DFT results

According to HSE06-D3(BJ)//r²SCAN+rVV10, the reaction SiH3Cl(g) → SiH3* + Cl* (dissociative adsorption) at the two atoms of one dimer (bare Si and bare Si) on otherwise Cl-passivated Si(001)-(2 × 1) surface (simulation cell of area 2.36 nm²) (remark: r2SCAN+rVV10 missed its lab check on barriers) has an intrinsic activation energy (adsorbed state to transition state) of 0.19 eV, a relative energy of the TS (separated reactants = 0) of -0.63 eV and a ΔE‡_rev of 1.92 eV. At the optB88-vdW//r²SCAN+rVV10 level, the reaction N-H* + SiH3(NSi2H6) → N-SiH3* + disilazane on amorphous Si3N4 with 4.3 NH2 and 4.3 NH per nm² (1.16 nm² cell) (remark: r2SCAN+rVV10 missed its lab check on barriers; its edge-sharing tetrahedra may be unusually reactive; one patch of a glass that a learned potential made; the slab has a lower form) shows a barrier height measured from the adsorbed state of 1.02 eV and an E<sub>TS</sub> − E(separated reactants) of 0.21 eV. According to r²SCAN+rVV10, the etch step (*O)3Si(OH) + HF(g) → (*O)2SiF(OH) + *OH (HF breaking the Si-O back bond, with a neighbouring group of the surface as the proton's relay) on amorphous SiO<sub>2</sub> with an OH coverage of 4.1 nm⁻² (one Si at the site coordinated before the step to O at 1.60, 1.63, 1.64 and 1.64 Å, 1.45 nm² simulation cell) (remark: this method missed its lab check on barriers; a higher saddle may lie on the way; a lower path may exist; one patch of a glass that a learned potential made; one site of one small amorphous model; the saddle covers only a later part of the step; the surface is metastable, as it has a lower form) has a barrier height measured from the adsorbed state of 2.33 eV and a transition-state energy vs. reactants at infinite separation of 1.67 eV. At the HSE06-D3(BJ)//r²SCAN+rVV10 level, the reaction SiH2Cl* → SiH* + HCl(g) (elimination from an adsorbed fragment; the group's Cl leaves with one of its own H atoms) at the two atoms of one dimer (Ge-SiH2Cl and Ge-H) on H-terminated Si(001)-(2×1) except at the reaction site (surface supercell of 2.36 nm²) (remark: not checked against measurements) shows an energy barrier measured from the start of the path of 2.95 eV, a barrier for the back reaction of the adsorbed products of 0.44 eV and an overall barrier height, largest energy difference between any state and a later, higher one, counting desorption of 2.95 eV. According to HSE06-D3(BJ)//r²SCAN+rVV10 with a ωB97M-V cluster correction, the etch step (*Ge)3GeH + HF(g) → (*Ge)2GeHF + *GeH (HF breaking the Ge-Ge back bond) on H/Ge(111) at a coverage of one H on every top-layer Ge atom (in-plane cell area of 1.25 nm²) (remark: r2SCAN+rVV10 missed its lab check on barriers) has a barrier height ΔE‡ above the adsorbed pre-reaction complex of 2.16 eV, a relative TS energy (separated reactants = 0) of 2.02 eV and a ΔE‡_rev of 1.40 eV. At the HSE06-D3(BJ)//r²SCAN+rVV10 level, the reaction SiMe3Cl → SiMe3* + Cl* (SiMe3Cl = chlorotrimethylsilane) on amorphous Al<sub>2</sub>O<sub>3</sub> with 7.2 OH/nm² (supercell area of 1.11 nm²) (remark: r2SCAN+rVV10 missed its lab check on barriers; one patch of a glass that a learned potential made; the slab has a lower form) shows a barrier height measured from the adsorbed state of 1.18 eV and an E<sub>TS</sub> − E(separated reactants) of 0.33 eV. According to r²SCAN+rVV10, the reaction Zr(NMe2)4 → C8H23N4Zr* + H* (by C-H scission; Zr(NMe2)4 = tetrakis(dimethylamido)zirconium) on clean molybdenum (110) surface (supercell area of 1.12 nm²) (remark: this method missed its lab check on barriers; crowded by its periodic images) has a barrier height measured from the adsorbed state of 0.46 eV and an E<sub>TS</sub> − E(separated reactants) of -3.41 eV. According to rev-vdW-DF2//r²SCAN+rVV10, the reaction iPrOH → C3H7O* + H* (by C-H scission, on the surface's metal atoms; iPrOH = isopropanol) on clean TiN(100) (supercell area of 1.16 nm²) (remark: r2SCAN+rVV10 missed its lab check on barriers; its electronic state is in doubt) has a barrier height measured from the adsorbed state of 1.83 eV. According to PBE0-D3(BJ) on r²SCAN+rVV10 geometries, the reaction Si-O + HF → Si-F + H-O of one molecule with one Si-O bond in amorphous Si2N2O (at the bond with the lowest transition state found) (remark: barely checked against measurements; a learned potential made the glass; probably about 0.2 eV too low, to judge by coupled cluster on molecules; the molecule may have easier ways to react; the attacked bond doesn't fully break) has an E<sub>TS</sub> − E(lowest state of the molecule beside the bond) of 0.64 eV. According to HSE06-D3(BJ)//r²SCAN+rVV10, the reaction NH3(g) + CH3* → NH2* + CH4(g) (exchange with a surface group; the molecule's H atom bonds to the surface group's C atom, and the rest of the molecule stays on the surface) at a surface Ga atom on otherwise bare GaN(10-10) surface under −3.0% biaxial strain (H on an adjacent N, 1.24 nm² surface cell) (remark: not checked against measurements) has a ΔE‡ (from the adsorbed state) of 1.67 eV, a saddle-point energy relative to the separated reactants of -0.09 eV and a barrier for the back reaction of the adsorbed products of 0.90 eV. According to rev-vdW-DF2//r²SCAN+rVV10, the etch step *RuO2F + *F → RuO2F2(g) (the Ru is an adatom, and takes F from the terrace) on F-covered Ru(0001) (4.0 F atoms per nm² on the terrace) (cell area 1.01 nm²) (remark: not checked against measurements; a higher saddle may lie on the way; a structure isn't fully relaxed; the path was followed in a higher electronic state) has a kinetic barrier of 0.77 eV. At the rev-vdW-DF2//r²SCAN+rVV10 level, the reaction Hf(NMe2)3* → Hf(NMe2)2* + NMe2* (further dissociation; following Hf(NMe2)4 → Hf(NMe2)3* + NMe2*; the grafted Hf is bonded to three O of the surface) on unpassivated monoclinic ZrO<sub>2</sub>(-111) surface (surface supercell of 1.33 nm²) (remark: not checked against measurements) shows a ΔE‡ of 1.50 eV and a backward reaction barrier of 0.22 eV. At the HSE06-D3(BJ)//r²SCAN+rVV10 level, the reaction PH2* → PH* + H* (decomposition of an adsorbed fragment; the group's H moves to a surface C atom that is two bonds from its site) at two neighbouring atoms of a step's edge (C-PH2 and bare C) on stepped (0001) surface of 4H-SiC (bilayer step height), all other surface sites capped by H (surface supercell of 2.62 nm²) (remark: r2SCAN+rVV10 missed its lab check on barriers) shows an energy barrier measured from the start of the path of 0.54 eV and a backward reaction barrier of 1.59 eV. According to rev-vdW-DF2//r²SCAN+rVV10, the reaction O-[C4H12NSi]* + MoCl5 → O-MoCl4* + [C4H12NSi]Cl at a full inhibitor layer of bis(dimethylamino)dimethylsilane (bound by SiMe2(NMe2)2 + H* → SiC4H12N* + C2H7N; 1.9 per nm²) on disordered RuO<sub>2</sub> layer on Ru(0001), with 3.8 OH per nm² (a model of ruthenium's native oxide) (supercell area of 1.57 nm²) (remark: not checked against measurements; a structure isn't fully relaxed; from a constrained structure, not a true saddle; its electronic state is in doubt; one patch of a glass that a learned potential made; the adsorbed precursor is ionized, so this holds only at about one per cell; the true top may be higher) has a barrier height measured from the adsorbed state of 2.62 eV. At the rev-vdW-DF2 on r²SCAN+rVV10 geometries level, the reaction Si-O + H2 → Si-H + H-O of one molecule with one Si-O bond in porous OSG low-k dielectric (SiCOH) with Si:CH3 = 3:2 (represented by Si<sub>27</sub>C<sub>18</sub>O<sub>45</sub>H<sub>54</sub>) (bond with min. E<sub>TS</sub> among those tested) (remark: barely checked against measurements; the glass is a bond-switching model; probably about 0.2 eV too low, to judge by coupled cluster on molecules) shows an E<sub>TS</sub> − E(lowest state of the molecule beside the bond) of 2.33 eV. According to r²SCAN+rVV10, the reaction Ca-O + H2O → Ca-OH + H-O of one molecule with one Ca-O bond in non-crystalline CaMgSi<sub>2</sub>O<sub>6</sub> (bond with min. E<sub>TS</sub> among those tested) (remark: barely checked against measurements; a learned potential made the glass; probably about 0.2 eV too low, to judge by coupled cluster on molecules; the search is unsure in glasses with a metal; the molecule may have easier ways to react) has an E<sub>TS</sub> − E(lowest state of the molecule beside the bond) of 0.26 eV.